{"formula": "orthorhombic NaLaHf2O6", "sg": "Amm2, no. 38", "xc": "PBE0@PBE", "computed band gap [eV]": 6.38}